First-principles data

[rev-vdW-DF2] adsorbed N(CH₃)₂ on Al-terminated NiAl(100): net charge of the adsorbed species by Bader analysis = -0.92 e, adsorption-induced work function change at a coverage of one adsorbate per 1.0 nm² = -0.61 eV, ω_max of the adsorbate (harmonic) = 2957 cm^-1